Computed values

Al1 Ga2 In1 Li4 O8 (C2, #5)
functional: PBE+D3(BJ)
remark: doubtful: it includes the strain energy of another functional's geometry
E<sub>mix</sub> (ref. Li<sub>2</sub>GaAlO<sub>4</sub> and Li<sub>2</sub>GaInO<sub>4</sub>, both C2221): 9.313 meV per atom